HSE06-D3(BJ)//r2SCAN+rVV10 gives the ligand transfer F* + GaCl3 → Cl* + GaFCl2, which hands Cl to a top Si atom (originally bonded to 3 O and 1 F) on alpha-cristobalite SiO2 (101) surface bearing 4.9 F per square nanometre (A = 1.63 nm² per surface cell) (remark: not checked against measurements) an initial-state adsorption energy E_ads (negative values indicate binding) of -0.53 eV, a ΔE_rxn (separated reactants → separated products) of 0.84 eV, a reaction energy before product desorption, relative to the separated reactants of 0.22 eV and a desorption energy (E_des) of the gas-phase product of 0.62 eV. rev-vdW-DF2 on r2SCAN+rVV10 geometries gives the reaction Al-O + NH3 → Al-NH2 + H-O of one molecule with one Al-O bond in Al3O3N glass (for a single 1.98 Å bond selected for its low transition-state energy, attacked Al coordinated by 4 O and 1 N, leaving O by 3 Al at 89° and 138° to that bond) (remark: not checked against measurements; a learned potential made the glass; other bonds change too; the search is unsure in glasses with a metal) a reactant complex energy with respect to the isolated molecule and the empty glass of 0.67 eV. B3LYP-D4/C-PCM gives the first transition state in the aqueous oxidation of the Si-Ge bond of SiH2(GeH3)-GeH3 (a cluster model of SiGe) by HO2⁻ (2 further explicit waters, etchant at 1 mol/L, multistep oxidation; at this point: Si-O forms) a Si-Ge bond distance (bond to the leaving group) of 2.388 Å, an imag. freq. (abs. value) of 90 cm⁻¹, a bond-forming Si–O distance of 2.330 Å and a forming bond–leaving group bond angle of 82 °. HSE06 on r2SCAN+rVV10 geometries predicts that Hf0.5Zr0.5O2 in the centrosymmetric orthorhombic Pbcn structure with lanthanum substituting for 6.25% of the cations and chlorine for 3.12% of the anions (cell and ions relaxed to zero stress, single Hf15Zr15La2O62Cl2 SQS cell) (remark: not checked against measurements) has a highest occupied electronic level measured from that of the polar Pca2_1 structure, with energies lined up at the anions of -0.23 eV and a ΔE_CBM vs polar Pca21 phase (anion alignment) of 0.15 eV. r2SCAN+rVV10 with HSE06 band edges gives substitutional H on the Se site in clausthalite (lead(II) selenide) (atoms exchanged with reservoirs of the pure elements) (remark: not checked against measurements) a defect formation energy at mid-gap of 2.45 eV and a defect charge state q (EF at midgap) of 1 e. r²SCAN gives Pt interstitial in a-Si3N4 (energetically preferred site of each cell, arithmetic mean over cells) (remark: not checked against measurements; a learned potential made the glass; the guest binds to a flaw of the glass in some cells; charge or spin leaves the guest in some cells) a (0/-1) CTL above the VBM of 2.30 eV. HISS gives substitutional Pd on the Cd site in cadmium telluride (net magnetization 2 μB (q = 0), 1 μB (q = -1)) (remark: from an extrapolated curve; such barriers missed their lab check, and real ones can be far lower) a height of the crossing point above the initial-state minimum in the configuration coordinate diagram, electron capture at q = 0 of 0.83 eV and an Eb,p (classical, CC diagram, q = -1 before capture) of 0.37 eV. r2SCAN on HSE06 geometries predicts that the Al–vacancy pair (Al_{C}–v_{C}) in diamond (carbon) (charge -2, spin 1/2, about C2h symmetry, nucleus: Al with 6 C at 2.00 to 2.02 Å, part of the defect, 2.02 Å from the atom with the most spin) (remark: the isotropic part lacks core polarization) has a ²⁷Al isotropic hyperfine coupling constant of -56.4 MHz and a ²⁷Al anisotropic hyperfine constant b (A∥ = a + 2b) of 1.19 MHz.